DFT results

We ran r2SCAN+U on V4Y3GdO16 in #21 and found that its volume expansion upon Li insertion is 6.7 %, its average Li intercalation voltage is 1.30 V, its energy above the convex hull of competing phases when fully loaded with lithium is 111 meV per atom, its number of Li atoms inserted per formula unit is 4 and its average binding energy E_b of Li inserted into the lattice voids is 1.30 eV.

We ran r2SCAN+U on V2Y5O12 in #2 and found that its volume expansion upon Li insertion is 0.4 %, its average Li intercalation voltage is 2.34 V, its energy above the convex hull of competing phases when fully loaded with lithium is -4 meV per atom and its average binding energy E_b of Li inserted into the lattice voids is 2.34 eV.

When YVO3 in Pnma is calculated with r2SCAN+U, the volume expansion upon Li insertion is 11.9 %, the average Li intercalation voltage is -0.09 V, the energy above the convex hull of competing phases when fully loaded with lithium is 200 meV per atom and the average binding energy E_b of Li inserted into the lattice voids is -0.09 eV.

We ran r2SCAN on NdCu2Al in P63/mmc (remark: 4f levels left out) and found that its volume expansion upon Li insertion is 23.0 %, its average Li intercalation voltage is -0.59 V, its average binding energy E_b of Li inserted into the lattice voids is -0.59 eV, its energy above the convex hull of competing phases when fully loaded with lithium is 139 meV per atom and its magnitude of the volume change per added Li atom is 17.39 Å^3.